Simulation summary

Crystal & Symmetry & Case & Method & Remark & Result & expt. \\
\hline
Al7P3As2Sb2 & R3m & neutral Sb vacancy (site 1 of 2), 56-atom cell, from the pure elements & r2SCAN & doubtful & defect formation energy 3.09 eV & - \\
6H-zinc sulphide (10-10) surface & - & 10.8 Å thick & PBEsol & - & ionization energy 5.09 eV & ZnS (phase not stated): ionisation energy 7.5 eV (photothreshold) \\
IrCu$_2$Al$_3$ & Cmmm, #65 & neutral Al-site vacancy (8-fold site), calculated in a cell of 24 atoms & PBEsol & - & density of states within about 0.4 eV of the Fermi level 0.246 states/eV per atom & - \\
AlIn3O6 & R3 & - & r2SCAN & doubtful: it includes the strain energy of another functional's geometry & energy of mixing from In2O3 and Al2O3 in the R-3c structure 46.16 meV/atom & - \\